Hf9W4Se [P63/mmc], (10-10) surface | r2SCAN meta-GGA | work function φ: 3.43 eV
MgZn3Se4 [I-42m] | r2SCAN+rVV10 | formation energy: -0.97 eV per atom
Ga3AlP4 [P-43m] | r2SCAN+rVV10 | calculated energy gap: 1.82 eV
GeHPr [Cmcm] | r2SCAN meta-GGA | average volume per atom: 17.8 Å³/atom
FHMgO [Pnma] | HSE06 hybrid DFT | phonon thermal conductivity in the direction of highest conductivity at room temperature from HSE06 Boltzmann transport calculations: 12.90 W/m-K
Li₂MnS₄Si [I4̄] | HSE06 hybrid DFT | calculated energy gap: 3.86 eV
GaLiSe₂ [Pna2₁] | a fit to the RPA's screening (on r2SCAN's bands) | range-separation parameter μ: 1.16 Å⁻¹
Tm2GaSi [P21/m] | r2SCAN meta-GGA | shear modulus of elasticity: 65 GPa | Young's modulus: 156 GPa
Ca₄MnSe₅ [I4̄] | derived from displacements and Berry phases for the dielectric response (r2SCAN+rVV10) | mean infrared-active phonon frequency: 211 cm⁻¹
CLa₃S₂ [Fddd] | r2SCAN meta-GGA | formation energy: -1.73 eV per atom
Pr5Bi4Te [R-3m] | rev-vdW-DF2 | calculated density: 8.12 g/cm3 | ΔE vs. competing phases: 10 meV atom⁻¹ | DOS at E_F: 0.27 per eV per atom
LuO₄Ta [P2/c] | r2SCAN meta-GGA | highest principal lattice thermal conductivity (LTC) at room temperature from an r2SCAN phonon BTE calculation: 6.03 W/m-K
BaCaO₆Zr₂ [Imm2] | G0W0 from r2SCAN (with r2SCAN's spin-orbit coupling added) | calculated E_g^dir (G0W0+SOC): 5.84 eV | calculated direct QP gap minus fundamental QP gap (G_0W_0, SOC included): 0.09 eV
ThCr2Si2-type Co₂LaSi₂ | r2SCAN meta-GGA | CIE 1976 a,b chroma: 6 | L* colour parameter: 71.8 | CIELAB red–green component: -4 | CIE 1976 colour parameter b*: 4 | smallest principal value of ħω_p: 2.36 eV | ω_p,mid/ω_p,max (principal values): 0.96
BiInTeO6 [P-31c] | r2SCAN meta-GGA | calculated smallest valence-to-conduction band separation at the same k-point: 2.94 eV
Ni₂SbScSnZr [R3m] | r2SCAN meta-GGA | net magnetization: 0.00 μB/atom